Computed values

- Na4TcO5 (sodium technetium oxide) (I4), Mn_{Na} defect, on 1 of 12 sublattice sites: r2SCAN largest on-site spin moment 3.344 Bohr magnetons
- Mg2Cr2O7 (C2/m), (110) surface, 4.9 Å film: r2SCAN+rVV10 largest on-site spin moment 0.845 Bohr magnetons